Computed values

With rev-vdW-DF2//r²SCAN+rVV10, we obtain for the reaction OH(surface) + 1/2 Cl2(g) → Cl(surface) + 1/2 O2(g) + 1/2 H2(g) on hydroxyl-terminated cubic bixbyite In₂O₃(111) carrying 3.4 bridging OH groups per nm², after 0.6 OH groups per nm² were each replaced by one Cl (periodic surface cell, 1.78 nm² in area) (remark: not checked against measurements) a mean reaction energy (from zero up to this coverage) of 0.61 eV.
With HSE06//r²SCAN+rVV10, we obtain for the reaction HF(g) → HF(surface, split or whole) on HF-treated TiO₂ anatase (101) (bare before treatment, 5.2 HF/nm² adsorbed) (periodic surface cell, 1.16 nm² in area) (remark: not checked against measurements) a mean reaction energy (from zero up to this coverage) of -1.17 eV and a mean reaction energy (from 3.4 per nm² up to this coverage) of -1.24 eV.
Calculations on the reaction NH2(surface) + HF(g) → F(surface) + NH3(g) on structurally rearranged NH₂- and NH-functionalized amorphous Si₃N₄ with fluorine in place of 0.9 NH₂ groups per square nanometer (periodic surface cell, 1.16 nm² in area) with HSE06//r²SCAN+rVV10 (remark: not checked against measurements; its edge-sharing tetrahedra may be unusually reactive; one patch of a glass that a learned potential made) yield a mean reaction energy (from zero up to this coverage) of -1.13 eV.
With HSE06//r²SCAN+rVV10, we obtain for the reaction HF(g) → HF(surface, split or whole) on rearranged form of fluorinated β-Ga2O3(010), with terminal F and bridging F, after adsorbing 5.8 HF per nm² (1.37 nm² cell) (remark: not checked against measurements; a rebuilt layer, which a real surface needn't reach) a mean reaction energy (from zero up to this coverage) of -0.90 eV and a mean reaction energy (from 4.4 per nm² up to this coverage) of -1.00 eV.
With r²SCAN+rVV10, we obtain for the reaction 1/2 F2(g) → F(surface) on W(110) + 1.2 F/nm² (adsorbed on the bare surface) (periodic surface cell, 0.85 nm² in area) (remark: this method missed its lab check) a mean reaction energy (from zero up to this coverage) of -4.11 eV.
With r²SCAN+rVV10, we obtain for the reaction HCl(g) → HCl(surface, split or whole) on initially unpassivated, dimerized germanium (100) in the buckled p(2×2) structure, after taking up 4.7 HCl per nm² by adsorption (periodic surface cell, 1.28 nm² in area) (remark: this method missed its lab check on metals; a rebuilt layer, which a real surface needn't reach) a mean reaction energy (from zero up to this coverage) of -1.50 eV and a mean reaction energy (from 3.1 per nm² up to this coverage) of -0.50 eV.
With rev-vdW-DF2//r²SCAN+rVV10, we obtain for the reaction Cl(g) → Cl(surface) on Ir(111) + 7.9 Cl/nm² (adsorbed on the bare surface) (periodic surface cell, 0.76 nm² in area) (remark: r2SCAN+rVV10 missed its lab check) a mean reaction energy (from zero up to this coverage) of -3.04 eV.
With rev-vdW-DF2//r²SCAN+rVV10, we obtain for the reaction N(surface) + 3 HCl(g) → 3 Cl(surface) + NH3(g) on originally bare GaN(101̄0) in which 3.0 N per nm² were replaced by 3 Cl apiece (periodic surface cell, 0.99 nm² in area) (remark: not checked against measurements; a rebuilt layer, which a real surface needn't reach) a mean reaction energy (from zero up to this coverage) of -3.49 eV and a mean reaction energy (from 2.0 per nm² up to this coverage) of -2.65 eV.
Calculations on the reaction O(surface) + 2 HCl(g) → 2 Cl(surface) + H2O(g) on initially clean monoclinic ZrO₂(1̄11) with 6.8 O per nm² each replaced by 2 Cl (periodic surface cell, 1.33 nm² in area) with HSE06//r²SCAN+rVV10 (remark: not checked against measurements; a rebuilt layer, which a real surface needn't reach) yield a mean reaction energy (from zero up to this coverage) of -0.66 eV and a mean reaction energy (from 5.3 per nm² up to this coverage) of 0.25 eV.
Calculations on the reaction OH(surface) + 1/2 Br2(g) → Br(surface) + 1/2 O2(g) + 1/2 H2(g) on hydroxylated monoclinic HfO₂(001), with 7.6 bridging OH per nm², after replacing 7.6 OH per nm² by Br (periodic surface cell, 1.05 nm² in area) with r²SCAN+rVV10 (remark: not checked against measurements) yield a mean reaction energy (from zero up to this coverage) of 2.15 eV.
Calculations on the reaction 1/2 H2(g) → H(surface) on initially bare Pt(111), after adsorbing 3.7 H per nm² (0.80 nm² cell) with RPBE//r²SCAN+rVV10 (remark: r2SCAN+rVV10 missed its lab check; r2SCAN+rVV10's magnetism here may be an artefact) yield a mean reaction energy (from zero up to this coverage) of -0.35 eV and a mean reaction energy (from 1.2 per nm² up to this coverage) of -0.32 eV.
With rev-vdW-DF2//r²SCAN+rVV10, we obtain for the reaction OH(surface) + 1/2 F2(g) → F(surface) + 1/2 O2(g) + 1/2 H2(g) on hydroxylated α-Al₂O₃(0001) with 15.3 × 10¹⁴ bridging OH cm⁻², after replacing 5.1 × 10¹⁴ OH cm⁻² by F (periodic surface cell, 1.37 nm² in area) (remark: not checked against measurements) a mean reaction energy (from zero up to this coverage) of -0.94 eV.
Calculations on the reaction HCl(g) → Cl(surface) + 1/2 H2(g) on Ag(111) + 1.2 Cl/nm² (adsorbed on the bare surface) (periodic surface cell, 0.86 nm² in area) with r²SCAN+rVV10 (remark: this method missed its lab check) yield a mean reaction energy (from zero up to this coverage) of -1.08 eV.
Calculations on the reaction 1/2 Br2(g) → Br(surface) on initially bare Si0.5Ge0.5(100), with buckled dimers (p(2×2)), after adsorbing 13.1 Br per nm² (periodic surface cell, 1.23 nm² in area) with r²SCAN+rVV10 (remark: this method missed its lab check on metals; a rebuilt layer, which a real surface needn't reach; one random arrangement of the alloy) yield a mean reaction energy (from zero up to this coverage) of -1.63 eV and a mean reaction energy (from 9.8 per nm² up to this coverage) of -1.30 eV.
With r²SCAN+rVV10, we obtain for the reaction Cl(g) → Cl(surface) on Mo(110), with half a layer of O in threefold hollows (2×1), after adsorbing 7.2 Cl per nm² (1.12 nm² cell) (remark: this method missed its lab check; a rebuilt layer, which a real surface needn't reach) a mean reaction energy (from zero up to this coverage) of -3.48 eV.
Calculations on the reaction F(g) → F(surface) on Cu(111) + 4.6 F/nm² (adsorbed on the bare surface) (periodic surface cell, 0.66 nm² in area) with rev-vdW-DF2//r²SCAN+rVV10 (remark: r2SCAN+rVV10 missed its lab check) yield a mean reaction energy (from zero up to this coverage) of -3.98 eV.